DFT results

Within PBEsol, MnFe3Co3 (space group Fmm2) is found to have a calculated band-gap energy of 0.00 eV.

Ir3PtGa4 (space group P4/mmm) was studied in HSE06, where its calculated band-gap energy equals 0.00 eV.